{"formula": "SnSrTe2", "sg": "R-3m", "xc": "GGA-PBEsol", "lattice constant a [Å]": 4.564, "lattice constant c [Å]": 22.66, "density [g/cm³]": 5.625, "mean distance to the nearest neighbour [Å]": 3.216}
{"formula": "Al6Ir4NbTa", "sg": "I4/mmm", "xc": "PET-OMat-S (machine-learned potential)", "lowest optical phonon at the zone centre (negative if imaginary) [cm⁻¹]": 85.13}
{"formula": "IrRhPt10", "sg": "I4/mmm", "xc": "r2SCAN meta-GGA", "remark": "without LO-TO splitting", "highest zone-center phonon [cm⁻¹]": 203}
{"formula": "NbCoPd", "sg": "Imm2", "xc": "SCAN+rVV10", "density of states within about 0.2 eV of the Fermi level [states/eV per atom]": 0.612, "mean Fermi velocity [10⁵ m/s]": 3.008}
{"formula": "Ca2DyO3", "sg": "P-3m1", "xc": "HSE06 hybrid DFT", "magnetic moment [μB per atom]": 0.70}
{"formula": "CN4Ti2", "sg": "P-3m1", "xc": "HSE06 hybrid DFT", "calculated band gap [eV]": 1.89}
{"formula": "BaSnSr", "sg": "F-43m", "xc": "AM05", "remark": "without LO-TO splitting", "highest zone-center phonon [cm⁻¹]": 103}
{"formula": "V6IrAu", "sg": "Pm-3", "xc": "PBEsol+DMFT", "largest lasting moment of a d shell in the paramagnet [μB]": 0.244, "largest instantaneous moment of a d shell [μB]": 1.904, "mass enhancement of the quasiparticles": 1.303}